{"compound": "La4RuAg", "space_group": "F-43m", "method": "r²SCAN", "shear modulus G [GPa]": 9.2, "elastic modulus (E) [GPa]": 25.9, "lateral contraction ratio ν": 0.41, "D_calc [g cm⁻³]": 7.28, "bulk modulus of elasticity [GPa]": 48.9, "universal anisotropy index A^U": 0.01}
{"compound": "Sc4SiN3", "space_group": "P63/mmc", "method": "r²SCAN", "shear modulus G [GPa]": 125, "elastic modulus (E) [GPa]": 299, "lateral contraction ratio ν": 0.20, "D_calc [g cm⁻³]": 3.93, "bulk modulus of elasticity [GPa]": 165, "universal anisotropy index A^U": 0.00}
{"compound": "BaRuIrAs2", "space_group": "I-4m2", "method": "r²SCAN", "shear modulus G [GPa]": 45.8, "elastic modulus (E) [GPa]": 118, "lateral contraction ratio ν": 0.28, "D_calc [g cm⁻³]": 8.94, "bulk modulus of elasticity [GPa]": 86.8, "universal anisotropy index A^U": 1.3}
{"compound": "rock-salt ThGe", "method": "r²SCAN", "shear modulus G [GPa]": 48.1, "elastic modulus (E) [GPa]": 123, "lateral contraction ratio ν": 0.27, "D_calc [g cm⁻³]": 8.95, "bulk modulus of elasticity [GPa]": 90.7, "universal anisotropy index A^U": 1.4, "experiment": "density = 9.17 g/cm³ (theoretical)"}
{"compound": "Sc5HfN4", "space_group": "C2/m", "method": "r²SCAN", "shear modulus G [GPa]": 109, "elastic modulus (E) [GPa]": 263, "lateral contraction ratio ν": 0.21, "D_calc [g cm⁻³]": 5.46, "bulk modulus of elasticity [GPa]": 151, "universal anisotropy index A^U": 0.19}
{"compound": "SrLaInO4", "space_group": "Pca21", "method": "r²SCAN", "shear modulus G [GPa]": 46.1, "elastic modulus (E) [GPa]": 123, "lateral contraction ratio ν": 0.33, "D_calc [g cm⁻³]": 6.15, "bulk modulus of elasticity [GPa]": 118, "universal anisotropy index A^U": 0.29}
{"compound": "LaPdCuAl", "space_group": "R3m", "method": "r²SCAN", "shear modulus G [GPa]": 28.6, "elastic modulus (E) [GPa]": 76.8, "lateral contraction ratio ν": 0.34, "D_calc [g cm⁻³]": 6.78, "bulk modulus of elasticity [GPa]": 79.7, "universal anisotropy index A^U": 0.78}
{"compound": "Mn2CrGeS6", "space_group": "R3", "method": "r²SCAN", "shear modulus G [GPa]": 38.9, "elastic modulus (E) [GPa]": 101, "lateral contraction ratio ν": 0.30, "D_calc [g cm⁻³]": 3.93, "bulk modulus of elasticity [GPa]": 83.2, "universal anisotropy index A^U": 0.09}
{"compound": "Sc4Ru5Ga", "space_group": "P4/mmm", "method": "r²SCAN", "shear modulus G [GPa]": 67.7, "elastic modulus (E) [GPa]": 178, "lateral contraction ratio ν": 0.32, "D_calc [g cm⁻³]": 7.97, "bulk modulus of elasticity [GPa]": 161, "universal anisotropy index A^U": 0.15}
{"compound": "Sc8CP3Se4", "space_group": "R-3m", "method": "r²SCAN", "shear modulus G [GPa]": 69.8, "elastic modulus (E) [GPa]": 170, "lateral contraction ratio ν": 0.22, "D_calc [g cm⁻³]": 4.31, "bulk modulus of elasticity [GPa]": 99.6, "universal anisotropy index A^U": 0.18}
{"compound": "Sr2ZnSn3", "space_group": "P6_3/mmc", "method": "r²SCAN", "shear modulus G [GPa]": 27.8, "elastic modulus (E) [GPa]": 67.9, "lateral contraction ratio ν": 0.22, "D_calc [g cm⁻³]": 5.42, "bulk modulus of elasticity [GPa]": 38.4, "universal anisotropy index A^U": 0.44}
{"compound": "ordered RhIn0.5Al0.5", "space_group": "P4/mmm", "method": "r²SCAN", "shear modulus G [GPa]": 83.3, "elastic modulus (E) [GPa]": 218, "lateral contraction ratio ν": 0.31, "D_calc [g cm⁻³]": 9.72, "bulk modulus of elasticity [GPa]": 189, "universal anisotropy index A^U": 0.58}
{"compound": "CsScP2S7", "space_group": "C2", "method": "r2SCAN+rVV10", "shear modulus G [GPa]": 10.7, "elastic modulus (E) [GPa]": 27.2, "lateral contraction ratio ν": 0.27, "D_calc [g cm⁻³]": 2.74, "bulk modulus of elasticity [GPa]": 17.5, "universal anisotropy index A^U": 2.6}
{"compound": "Gd3Y13O24", "space_group": "P1", "method": "r²SCAN", "shear modulus G [GPa]": 64.5, "elastic modulus (E) [GPa]": 169, "lateral contraction ratio ν": 0.31, "D_calc [g cm⁻³]": 5.54, "bulk modulus of elasticity [GPa]": 147, "universal anisotropy index A^U": 0.11}
{"compound": "Na3Sn2ClF6", "space_group": "R-3c", "method": "r²SCAN", "shear modulus G [GPa]": 11.6, "elastic modulus (E) [GPa]": 29.7, "lateral contraction ratio ν": 0.29, "D_calc [g cm⁻³]": 3.73, "bulk modulus of elasticity [GPa]": 22.7, "universal anisotropy index A^U": 0.17}
{"compound": "Bi3ScS6", "space_group": "P2_1/m", "method": "r2SCAN+rVV10", "shear modulus G [GPa]": 11.6, "elastic modulus (E) [GPa]": 32.1, "lateral contraction ratio ν": 0.38, "D_calc [g cm⁻³]": 5.95, "bulk modulus of elasticity [GPa]": 45.3, "universal anisotropy index A^U": 6.4}